Calculated properties

compound; symmetry; system; functional; remark; result
Ag2Pb2BrCl5; Cm; -; HSE06; -; "highest zone-centre vibration of the computed cell 210.4 cm⁻¹; energy of mixing from AgPbBr3 and AgPbCl3 in the Pm structure 0.792 meV/atom"
Fr2K2OBrCl; I4mm, no. 107; -; r²SCAN; -; "highest zone-centre vibration of the computed cell 243.7 cm⁻¹; energy of mixing from Fr2K2OBr2 and Fr2K2OCl2 in the I4/mmm structure 1.612 meV/atom"
MgZn5Y4Mn2; I4mm; -; PET-OMat-S (machine-learned potential); -; highest zone-centre vibration of the computed cell 273.1 cm⁻¹
Sn3SiS4Te4; P1, no. 1; -; rVV10; -; "highest zone-centre vibration of the computed cell 479.6 cm⁻¹; energy of mixing from SiSTe and SnSTe in the P21/c structure 0.028 meV/atom"
lithium metagermanate (Li2GeO3); P2_12_12_1, no. 19; -; r²SCAN; -; highest zone-centre vibration of the computed cell 863.5 cm⁻¹
MgAu2GeS4; I-4, no. 82; -; GGA-PBEsol; -; highest zone-centre vibration of the computed cell 359.4 cm⁻¹
Ga3AlAsP3; Pmm2; -; r²SCAN; -; highest zone-centre vibration of the computed cell 425.6 cm⁻¹
ordered Co2Si0.5Ge0.5; P4/mmm, no. 123; -; HISS; doubtful: the run may have ended in a false, metastable or unconverged electronic or spin state; highest zone-centre vibration of the computed cell 369.9 cm⁻¹
Cu2InBTe3Se; P1; -; HSE06; -; "highest zone-centre vibration of the computed cell 529.0 cm⁻¹; energy of mixing from Cu2InBSe4 and Cu2InBTe4 in the I-4 structure 11.69 meV/atom"
InGa5Al2O12; P1, no. 1; -; HSE06; -; "highest zone-centre vibration of the computed cell 763.5 cm⁻¹; energy of mixing from In3AlO6 and Ga3AlO6 in the R-3 structure 14.74 meV/atom"
Nb4Co4Ga2BiSb; I-4, no. 82; -; HSE06; -; "highest zone-centre vibration of the computed cell 296.5 cm⁻¹; energy of mixing from Nb2Co2GaSb and Nb2Co2GaBi in the I-42d structure 1.733 meV/atom"
CdAsP; I2_12_12_1, no. 24; -; r²SCAN; -; "highest zone-centre vibration of the computed cell 364.2 cm⁻¹; energy of mixing from CdAs2 and CdP2 in the I4122 structure 22.39 meV/atom"
zirconium germanate (ZrGeO4); Cmmm, no. 65; -; GGA-PBEsol; -; highest zone-centre vibration of the computed cell 780.8 cm⁻¹
BaCa2SrTaNbO9; P3m1; -; r²SCAN; -; highest zone-centre vibration of the computed cell 880.1 cm⁻¹
CoGa2Se4; I-42m, no. 121; +1.5% biaxial (001) strain at constant perpendicular cell length; GGA-PBEsol; -; "highest zone-centre vibration of the computed cell 267.7 cm⁻¹; largest spin moment on one atom 2.043 μB; energy relative to the unstrained cell 3.079 meV/atom; mean in-plane stress, positive in tension 1.395 GPa"
CsRbC2N2; Pmm2; -; r²SCAN; -; highest zone-centre vibration of the computed cell 2139 cm⁻¹
Cu2CoCrO4; C2/m; +2.4% biaxial strain in the (001) plane, other dimensions held; PET-OMat-S (machine-learned potential); -; "highest zone-centre vibration of the computed cell 692.2 cm⁻¹; energy relative to the unstrained cell 10.24 meV/atom; mean in-plane stress, positive in tension 5.800 GPa"
BaPb3F8; Pm-3m, no. 221; -; GGA-PBEsol; -; "highest zone-centre vibration of the computed cell 326.8 cm⁻¹; Poisson's ratio (Hill average) 0.349; longitudinal speed of sound in a polycrystal 3.824 km/s; transverse speed of sound in a polycrystal 1.840 km/s; elastic Debye temperature 236.7 K"
Ca3GeO; Imma; on the lattice of Ca3SiO; r²SCAN; -; highest zone-centre vibration of the computed cell 392.5 cm⁻¹
TiCrSn2O8; Immm, no. 71; -; HSE06; -; "highest zone-centre vibration of the computed cell 813.5 cm⁻¹; largest spin moment on one atom 1.831 μB"
K2IClF2; I4mm; -; SevenNet-0 (machine-learned potential); -; highest zone-centre vibration of the computed cell 336.8 cm⁻¹
V3GeS8; Immm, no. 71; -; MACE-MPA-0 (machine-learned potential); -; highest zone-centre vibration of the computed cell 365.6 cm⁻¹
ordered Mo0.5W0.5S3; P4cc, no. 103; -; rev-vdW-DF2; -; highest zone-centre vibration of the computed cell 545.8 cm⁻¹
La3YO; Pm-3m, no. 221; -; GGA-PBEsol; -; "highest zone-centre vibration of the computed cell 291.5 cm⁻¹; energy of mixing from La4O and Y4O in the Pm-3m structure -18.11 meV/atom; Poisson's ratio (Hill average) 0.259; longitudinal speed of sound in a polycrystal 3.929 km/s; transverse speed of sound in a polycrystal 2.240 km/s; elastic Debye temperature 248.8 K"